Within HSE06 with spin-orbit coupling, In₂GeTe₄ (space group I4̄) is found to have a calculated bandgap of 0.99 eV.

Within r2SCAN+rVV10, ilmenite NaBiO₃ is found to have a r2SCAN-BTE κl ∥ a at 300 K of 6.98 W/mK, a r2SCAN lattice thermal conductivity κL in the b direction at 300 K from the phonon Boltzmann equation of 6.98 W/mK, a phonon thermal conductivity along the c axis at 300 K from r2SCAN Boltzmann transport calculations of 2.78 W/mK, a phonon MFP at 50% of cumulative κL at 300 K from the Boltzmann transport equation with r2SCAN of 35.8 nm, a r2SCAN-BTE orientationally averaged lattice thermal conductivity at 300 K in the isotopically pure limit of 5.58 W/mK and a four-phonon contribution to the total scattering rate of heat-carrying phonons at 300 K (BTE, r2SCAN) of 7.4 %.

the orthorhombic CaZrO₃ (121) surface (space group Pnma) was studied in r2SCAN meta-GGA, where its surface energy γ equals 1.37 J m⁻².

Within phonons alone in r2SCAN, at 300 K, Sc₂NCl₂ (space group P3̄m1) is found to have a r2SCAN electron mean free path at 300 K of 6.0 nm.